Compound, Functional, Result
fourfold vacancy beside Zr and Mg in Y2O3 at Δμ(O) = −2 eV, "VASP (PBEsol, Makov-Payne)", depth of the first electron 1.72 eV; relaxation energy of the first electron 0.887 eV; correlation energy U 0.736 eV; binding energy 1.02 eV
"vacancy (CN = 4 site) neighboring Sc and Al in HfO2 (polar phase, Δμ(O) = −2 eV)", "Our DFT code (r²SCAN, Freysoldt)", depth of the first electron 1.33 eV; relaxation energy of the first electron 1.10 eV; correlation energy U 0.409 eV; binding energy 1.71 eV
fourfold F beside Ge and Sr in ZrO2 at Δμ(O) = −1 eV, "VASP (HSE06 single points, Freysoldt)", depth of the first electron 1.14 eV; optical depth of the first electron 2.70 eV